First-principles data

r2SCAN+rVV10 predicts that Ni(100) slab, initially bare, with N surface coverage of 8.3 atoms per square nanometre (0.96 nm² cell) (remark: its electronic state is in doubt; this method missed its lab check on level shifts) has a vacuum level relative to the Fermi level of 5.32 eV and a change in work function from the unmodified surface of 0.27 eV.
r2SCAN+rVV10 predicts that EtOH adsorbed on hydroxylated bixbyite In2O3(111), with 3.4 bridging OH per nm² (coverage 0.56 per nm², intact) has a minimum O-In distance between adsorbate O and surface In of 2.26 angstrom, a shortest hydrogen-to-acceptor distance, O-H···O, with the H from the adsorbate of 1.54 angstrom, a largest O-H bond length change upon adsorption of 0.059 angstrom and a largest C-O bond length change upon adsorption of 0.012 angstrom.